Calculated properties

α-quartz SiO2, N_O defect, 1/18 substitution
functional: DFT-LDA
net spin moment of the cell: 1 μB
largest spin moment on one atom: 0.503 μB

(1 0 0)-oriented KC surface [Immm], 4.7 Å thin film
functional: PBE+D3
ionization energy: 3.62 eV